Crystal & Case & Method & Remark & Result \\
\hline
3-hexyne adsorbed on hydroxylated α-Al2O3(0001), with 15.3 bridging OH per nm² & molecular adsorption, coverage 0.73 nm⁻² & ωB97M-V//r2SCAN+rVV10 & not checked against measurements & adsorption energy (negative if bound) -0.81 eV \\
clean amorphous InGaZnO4 & Al atom (bonded to 3 Cl, and to 2 O of the surface) of intact adsorbed AlCl3, surface concentration Γ = 0.86 nm⁻² & PBEsol ΔSCF on r2SCAN+rVV10 geometries & not checked against measurements; one small patch, and a learned potential made the glass & ΔBE(Al 2p3/2) vs. gas-phase AlCl3 (reference Al bonded to 3 Cl) -1.99 eV \\